Computed values

TiKF5 (Immm), keeping the KZrF5 lattice by GGA-PBEsol (remark: without LO-TO splitting) => top zone-centre optical mode 648 cm^-1
ZrHfCSe (P63mc) by GGA-PBEsol (remark: without LO-TO splitting) => top zone-centre optical mode 581 cm^-1
In3As2 (R-3m), keeping the Sc3As2 lattice by PET-OMat-S (machine-learned potential) (remark: without LO-TO splitting) => top zone-centre optical mode 162 cm^-1
AlCuCoTi (Pmmm) by GGA-PBEsol (remark: without LO-TO splitting) => top zone-centre optical mode 353 cm^-1
VAl3Fe6Si2 (Cmmm), [001] axis strained by +1.6%, remaining dimensions unchanged by r²SCAN (remark: without LO-TO splitting) => top zone-centre optical mode 393 cm^-1
NiSrSi2 (R3m) by GGA-PBEsol (remark: without LO-TO splitting) => top zone-centre optical mode 357 cm^-1
WSr2CO6 (P-1) by GGA-PBEsol (remark: without LO-TO splitting) => top zone-centre optical mode 777 cm^-1
Au2SrBa3O4I2 (Cm) by r²SCAN (remark: without LO-TO splitting) => top zone-centre optical mode 586 cm^-1
ZrCu2Sn (P63/mmc) by MACE-MPA-0 (machine-learned potential) (remark: without LO-TO splitting) => top zone-centre optical mode 204 cm^-1
LaInSe2 (R3m) by r²SCAN (remark: without LO-TO splitting) => top zone-centre optical mode 153 cm^-1
NbHfSe4 (P2/m) by HSE06+D3(BJ) (remark: without LO-TO splitting) => top zone-centre optical mode 291 cm^-1
alpha-Pt2Si by optB88-vdW (remark: without LO-TO splitting) => top zone-centre optical mode 324 cm^-1